Formula & Symmetry & System & Functional & Remark & Result & observed \\
\hline
NbPdSe$_{6}$Ta & Cm & - & rVV10 & - & density of states N(E) averaged over approximately E$_{F}$ ± 0.4 eV 0.223 states/eV per atom & - \\
InN$_{3}$Sc$_{2}$ & I4/mmm & - & DFT (PBE) & - & bulk elastic modulus 184 GPa & - \\
orthorhombic H$_{2}$Yb(110) surface & - & film 8.9 angstroms in thickness & DFT (PBEsol) & 4f levels left out & IP 4.83 eV & - \\
MoW(010) surface & Cmme & film 4.4 angstroms in thickness & DFT (PBEsol) & - & density of states N(E) averaged over approximately E$_{F}$ ± 0.2 eV 0.976 states/eV per atom & - \\
GeN$_{4}$O$_{2}$Si$_{2}$Ti & P1 & - & DFT (PBE) & doubtful & reciprocal of the direction-averaged inverse hole effective mass 2.687 mₑ & - \\
ZnSiN2 & R3m & Bi substituting for Zn, 1 in 7 & PBE+D3(BJ) & - & lattice parameter a 3.074 Å; unit-cell parameter c 16.19 Å; doped-site bond distance d$_{avg}$, averaged over the 4 nearest neighbours 2.258 Å; relative change in volume per atom 5.011 % & - \\
Si-XII(11$\bar{2}$0) surface & - & H-terminated 16.5 Å slab & HSE06 hybrid DFT & - & calculated energy band gap 0.82 eV & bulk Si (diamond, Fd-3m): band gap 1.17 eV \\
Al$_{3}$In$_{3}$N$_{8}$Y$_{2}$ & R$\bar{3}$m & - & TPSS & - & m$_{e}$* 0.44 mₑ & - \\
AuCuSn$_{2}$(001) surface & Pnnm & film 4.3 angstroms in thickness & DFT (PBEsol) & - & average nearest-neighbour interatomic distance 2.637 Å; z$_{max}$ − z$_{min}$ of the slab's atomic positions 2.354 Å; shortest interatomic distance d$_{min}$ 2.612 Å & - \\
SnGe2SeTe2 & Cm & - & DFT (PBEsol) & - & shortest interatomic distance d$_{min}$ 2.649 Å & - \\
NbSe$_{8}$W$_{3}$ & Pmm2 & neutral niobium-on-tungsten antisite (Nb$_{W}$) (site 1 of 3), 24 atoms/cell & DFT-LDA & - & density of states N(E) averaged over approximately E$_{F}$ ± 0.4 eV 0.362 states/eV per atom & - \\
Fe & - & (001)-oriented slab, about 9 Å thick, with copper in place of the outermost iron & LDA (VWN) & - & magnetic moment per atom 1.49 μB per atom & - \\
Ga$_{4}$S$_{2}$SeTe & Cm & two-dimensional crystal, 2 monolayers & PBEsol+D3(BJ) & doubtful & IP 5.59 eV & - \\
HfNi$_{2}$Si$_{2}$(100) surface & I4/mmm & film 5.6 angstroms in thickness & RPBE & - & workfunction 4.47 eV & - \\
GeSi$_{4}$Sn & Imm2 & - & DFT (PBEsol) & - & frequency of the lowest Γ-point optical mode (negative values denote imaginary frequencies) 66.83 1/cm & - \\
C$_{2}$GeSi$_{2}$Sn(11$\bar{2}$0) surface & P3m1 & film 3.5 angstroms in thickness & DFT (PBE) & - & calculated minimum vertical band gap 0.862 eV & - \\